First-principles data

Within r2SCAN meta-GGA, L21 Ni<sub>2</sub>NbGa (crystal structure from r2SCAN) (remark: the lattice has imaginary phonons at 295 K in one or more functionals) is found to have a ρλ at constant λ of 12.5 ×10⁻¹⁶ Ω m². an isolated neutral F–Ga atom pair (lowest-energy state found, classical scattering from the repulsive branch, as a function of c.m. collision energy) was studied in scalar-relativistic Hartree-Fock (remark: not checked against measurements), where its σ<sub>MT</sub>(E = 100 eV) equals 2.54 Å², its σ<sub>MT</sub>(E = 300 eV) equals 1.47 Å², its σ<sub>MT</sub>(E = 1000 eV) equals 0.689 Å² and its σ<sub>MT</sub>(E = 3000 eV) equals 0.314 Å².